Calculations on TiWO5 (I4mm, No. 107) (at 20 GPa) with HSE06 yield a theoretical band gap of 2.42 eV.
With PBE+D3(BJ), we obtain for In2Ga2SSe3 (P3m1, No. 156) (+2% biaxial strain in the (0001) plane) a theoretical band gap of 0.26 eV.